DFT (PBEsol) predicts that Ta4In (C2/m, No. 12) has an electronic density of states near the Fermi level (within about 0.2 eV) of 0.915 states/eV per atom.
BEEF-vdW predicts that the (11-20) surface of Cu6Zn (R-3) (10.1 Å film) has an electronic density of states near the Fermi level (within about 0.2 eV) of 0.298 states/eV per atom.
DFT (r2SCAN) predicts that the (100) surface of CaRhIrSn2 (P4/nmm) (4.4 Å film) (remark: doubtful) has an electronic density of states near the Fermi level (within about 0.2 eV) of 0.613 states/eV per atom.
DFT (PBEsol) predicts that the (101) surface of Nb5Al3 (I4/mcm) (11.3 Å film) has an electronic density of states near the Fermi level (within about 0.2 eV) of 0.919 states/eV per atom.
DFT (PBEsol) predicts that the (100) HfAu5 surface (C2/m, No. 12) (8.8 Å thick) has an electronic density of states near the Fermi level (within about 0.2 eV) of 0.526 states/eV per atom.
DFT (r2SCAN) gives Pt2Ni5Ga2 (C2/m, No. 12) an electronic density of states near the Fermi level (within about 0.2 eV) of 1.076 states/eV per atom.
DFT (r2SCAN) predicts that the (100) TiFe2Al5 surface (I4/mmm, No. 139) (7.8 Å thick) has an electronic density of states near the Fermi level (within about 0.2 eV) of 0.488 states/eV per atom, a degree of spin polarisation around E_F of -11.51 % and a highest spin magnetic moment among all atomic sites of 2.637 Bohr magnetons.
r²SCAN+rVV10 gives the (110) Cu5Al4 surface (I4/mmm, No. 139) (11.1 Å thick) an electronic density of states near the Fermi level (within about 0.2 eV) of 0.383 states/eV per atom.